fragmentation of adsorbed AlH(CH3)2 into AlH(CH3) and CH3 adspecies on Al-terminated RuAl(100) / rev-vdW-DF2 (remark: this method missed its lab check; the saddle has no imaginary mode on a rigid slab) / Ea from the adsorbed reactant: 0.67 eV / transition-state energy referenced to the vapor-phase reactant: -1.32 eV
CNH(ads) → CN(ads) + H(ads) on NiAl(110) with mixed Al/Ni termination / optB88-vdW//rev-vdW-DF2 (remark: the same calculation in rev-vdW-DF2 missed its lab check) / Ea from the adsorbed reactant: 0.96 eV